First-principles data

CuPt-type AgPt, (10$\bar{1}$0) facet, 4.9-Å-thick slab
functional: DFT-PBE
WF: 5.2 eV

CuY (Pm$\bar{3}$m, #221), (110) facet, 9.7-Å-thick slab
functional: DFT-PBEsol
average nearest-neighbor distance ⟨d$_{NN}$⟩: 2.803 Å
slab thickness between the outermost nuclei: 7.403 Å
minimum atomic pair distance r$_{min}$: 2.784 Å